DFT results

crystal	symmetry	system	functional	Bader charge of Ga (at the transition state) [e]	magnetic moment of Ga (at the transition state) [μB]	relaxation volume (at the transition state) [Å³]	shortest Ga-N distance (at the transition state) [Å]	shortest Ga-Hf distance (at the transition state) [Å]
HfN	Fm3̄m	Ga diffusion by exchange with a vacancy, substitutional on the Hf site, paired with V_Hf	r²SCAN	0.81	0	6.1	2.01	2.51